First-principles data

Co-Al compound Co28Al (No. 217) by r2SCAN meta-GGA => shortest Co–Co bond length 2.21 angstrom, Co–Al nearest-neighbor distance 2.67 angstrom
Zr2Ga (P63/mmc) by r2SCAN meta-GGA => Zr–Ga nearest-neighbor distance 2.81 angstrom, shortest Zr–Zr bond length 2.93 angstrom
Cs-Pb-Bi compound Cs3PbBi2 (No. 72) by r2SCAN+rVV10 => Pb–Bi nearest-neighbor distance 3.17 angstrom, Cs–Bi nearest-neighbor distance 3.85 angstrom
C6H8CuN6O8 (P21/c) by r2SCAN+rVV10 => N–H nearest-neighbor distance 1.01 angstrom, O–N nearest-neighbor distance 1.25 angstrom, C–O nearest-neighbor distance 1.27 angstrom, C–N nearest-neighbor distance 1.32 angstrom, Cu–O nearest-neighbor distance 1.90 angstrom
C12H11BrN2O (No. 2) by r2SCAN+rVV10 => C–H nearest-neighbor distance 1.08 angstrom, C–O nearest-neighbor distance 1.23 angstrom, C–N nearest-neighbor distance 1.32 angstrom, shortest C–C bond length 1.37 angstrom, C–Br nearest-neighbor distance 1.90 angstrom
potassium scandium protactinium telluride (K4Sc3PaTe8) (No. 166) by r2SCAN+rVV10 => Sc–Te nearest-neighbor distance 2.98 angstrom, Pa–Te nearest-neighbor distance 3.09 angstrom, K–Te nearest-neighbor distance 3.38 angstrom
cobalt zinc carbide (Co2ZnC) (No. 166) by r2SCAN meta-GGA => Co–C nearest-neighbor distance 1.89 angstrom, Co–Zn nearest-neighbor distance 2.59 angstrom
NaYTe4O10 (No. 133) by r2SCAN meta-GGA => Te–O nearest-neighbor distance 1.86 angstrom, Na–O nearest-neighbor distance 2.27 angstrom, Y–O nearest-neighbor distance 2.34 angstrom